First-principles data

compound; case; method; remark; result
a-InGaZnO4 cooled at a rate of 3 × 10¹² K/s; Zn atom (bonded to 5 O at 1.96 to 2.21 Å), melt-quench model no. 7, without defects; r2SCAN meta-GGA; "such values missed their lab check; a learned potential made the glass"; "nuclear quadrupole coupling constant C_Q of ⁶⁷Zn -23.9 MHz; asymmetry parameter η of the electric field gradient tensor 0.51"
amorphous 1:1:2 indium-gallium-zinc oxide; "Zn atom (bonded to 4 O; 2.91 Å from the defect) at an O vacancy holding one H (charge -1; as H on metal; the missing O was bonded to 1 Ga and 2 Zn; nearest metals Zn at 1.6 Å, Zn at 1.9 Å, Ga at 2.0 Å, Zn at 2.9 Å and Ga at 3.3 Å)"; HSE06 on r2SCAN geometries; "such values missed their lab check; a learned potential made the glass; it may ionize in a larger cell; metals trap two of the electrons, and in HSE06 such forms are almost never as stable as charge +1"; nuclear quadrupole coupling constant C_Q of ⁶⁷Zn -27.8 MHz
amorphous In-Ga-Zn oxide (In:Ga:Zn = 4:2:3); Zn atom (bonded to 5 O at 2.00 to 2.19 Å), defect-free, quenched sample 1; r2SCAN with semicore states; "such values missed their lab check; a learned potential made the glass"; nuclear quadrupole coupling constant C_Q of ⁶⁷Zn 18.9 MHz
amorphous indium zinc oxide with an atomic In:Zn ratio of 1:3; "Zn atom (bonded to 4 O; 3.94 Å from the defect) at an O vacancy holding one H (charge -1; as H on metal; the missing O was bonded to 1 In and 3 Zn; nearest metals In at 1.4 Å, Zn at 1.8 Å, Zn at 2.1 Å, Zn at 2.7 Å and Zn at 3.3 Å)"; r2SCAN meta-GGA; "such values missed their lab check; a learned potential made the glass; it may ionize in a larger cell; metals trap two of the electrons, and in HSE06 such forms are almost never as stable as charge +1"; "nuclear quadrupole coupling constant C_Q of ⁶⁷Zn 16.2 MHz; asymmetry parameter η of the electric field gradient tensor 0.40"
amorphous 1:1:4 indium-gallium-zinc oxide; Zn atom (bonded to 4 O at 1.92 to 2.01 Å), melt-quench model no. 4, without defects; r2SCAN with semicore states; "such values missed their lab check; a learned potential made the glass"; nuclear quadrupole coupling constant C_Q of ⁶⁷Zn 11.4 MHz
amorphous 1:3:6 indium-gallium-zinc oxide; "Zn atom (bonded to 4 O; to 5 O without the defect; 2.18 Å from the defect) at an O vacancy (charge +2; the missing O was bonded to 4 Zn; nearest metals Zn at 2.2 Å, Zn at 2.3 Å, Zn at 2.5 Å, Zn at 2.6 Å and Zn at 2.7 Å)"; r2SCAN meta-GGA; "such values missed their lab check; a learned potential made the glass"; "nuclear quadrupole coupling constant C_Q of ⁶⁷Zn 32.9 MHz; asymmetry parameter η of the electric field gradient tensor 0.69"
amorphous 2:1:3 indium-gallium-zinc oxide; Zn atom (bonded to 4 O at 1.93 to 2.05 Å), melt-quench model no. 2, without defects; HSE06 on r2SCAN geometries; "such values missed their lab check; a learned potential made the glass"; nuclear quadrupole coupling constant C_Q of ⁶⁷Zn 9.7 MHz
amorphous 1:3:2 indium-gallium-zinc oxide; "Zn atom (bonded to 4 O; 3.99 Å from the defect) at an O vacancy holding one H (charge +1; as H on metal; the missing O was bonded to 3 Ga; nearest metals Ga at 1.7 Å, Ga at 1.9 Å, Ga at 2.0 Å, Zn at 3.5 Å and Zn at 3.5 Å)"; r2SCAN meta-GGA; "such values missed their lab check; a learned potential made the glass"; "nuclear quadrupole coupling constant C_Q of ⁶⁷Zn -13.9 MHz; asymmetry parameter η of the electric field gradient tensor 0.42"
amorphous indium zinc oxide with an atomic In:Zn ratio of 1:1; "Zn atom (bonded to 5 O; 3.87 Å from the defect) at an O vacancy (charge 0; the missing O was bonded to 1 In and 3 Zn; nearest metals In at 1.7 Å, Zn at 1.7 Å, Zn at 1.7 Å, Zn at 2.6 Å and Zn at 3.3 Å)"; r2SCAN meta-GGA; "such values missed their lab check; a learned potential made the glass"; "nuclear quadrupole coupling constant C_Q of ⁶⁷Zn -17.2 MHz; asymmetry parameter η of the electric field gradient tensor 0.88"
amorphous gallium zinc oxide with an atomic Ga:Zn ratio of 1:1; "Zn atom (bonded to 5 O; 3.76 Å from the defect) at interstitial H (charge -1; as H on metal; nearest metals Ga at 1.6 Å, Zn at 2.4 Å, Ga at 3.0 Å, Ga at 3.2 Å and Zn at 3.3 Å)"; LAK on r2SCAN geometries; "such values missed their lab check; a learned potential made the glass; usually not the lowest form at this charge"; nuclear quadrupole coupling constant C_Q of ⁶⁷Zn 26.1 MHz